Computed values

- Al2In5As7 (space group I-4m2), neutral In_Al, 28-atom cell, chemical potentials of the pure elements: PBEsol E_f 0.4 eV
- AgSrGe3 (space group I4mm), neutral v_Ag, 25-site supercell: PBEsol density of states N(E) averaged over approximately EF ± 0.4 eV 0.318 states/eV per atom
- Ga2V6C (space group I4/mmm), neutral Va_Ga, 36-site supercell: HSE06 (remark: doubtful: the average over energy may be far from the value at the Fermi level itself, and can even change the other way) density of states N(E) averaged over approximately EF ± 0.4 eV 0.485 states/eV per atom
- fluorite plutonia, neutral H_i, 24-site supercell: r²SCAN cell spin magnetic moment 33 μ_B, max. atomic spin moment ms 4.205 μ_B
- ordered Mg0.25Cd0.75Se0.25Te0.75 (space group R3m), neutral v_Te (site 3 of 3), 32-site supercell: GW (G₀W₀@r2SCAN) calculated largest Eg near the Fermi energy 1.313 eV, calculated electronic gap between occupied and empty levels 1.313 eV
- CuAgBa2 (space group R3m): r²SCAN formation enthalpy -0.1 eV per atom
- BiSnSc4 (space group Imma): r²SCAN crystal density 5.807 g/cm3, mean nearest-neighbour distance 2.999 Å, a 6.056 Å, unit-cell parameter b 6.060 Å, c lattice constant 15.82 Å, mean bond length at the Sn site for 9-fold coordination 3.060 Å
- (010) InSc2N3 surface (space group C2/c), slab thickness = 14.4 Å: HSE06 calculated Eg^dir 1.419 eV
- ordered Cd0.25Hg0.25Zn0.5SnSb2 (space group C2): r²SCAN mean bond length at the Hg site for 4-fold coordination 2.772 Å, mean bond length at the Cd site for 4-fold coordination 2.772 Å
- CaV2O6 (calcium metavanadate) (space group C2/m), Ti_V, substituted fraction x = 1/6: WC (remark: doubtful: it includes the strain energy of another functional's geometry) substitution energy 0.7 eV
- Mg3Pt12Au (space group P4/mmm), Li substituting for Mg (site 1 of 2), 1 in 6: PBEsol substitution energy 0.9 eV
- Sn2Pt4YCa (space group P-6m2), neutral v_Pt (next to 1 Ca, 4 Pt, 3 Sn and 3 Y), 32-atom cell, chemical potentials of the pure elements: r²SCAN E_f 1.5 eV
- Nb5W3 (space group P4/mmm), (110) surface, 6.8 Å film: PBEsol surface formation energy 2.9 J m-2
- Ti2CrZn (space group P4/mmm), (110) surface, 4.3 Å film: PET-OMat-S (machine-learned potential) surface formation energy 1.9 J m-2
- MgScNi (space group Cmcm): PBEsol min. optical phonon freq. at Γ (imag. as negative) 109.5 cm⁻¹
- FeK2C4O4 (space group Fddd), Os_Fe, substituted fraction x = 1/4: HSE06 calculated largest Eg near the Fermi energy 3.979 eV, calculated electronic gap between occupied and empty levels 3.979 eV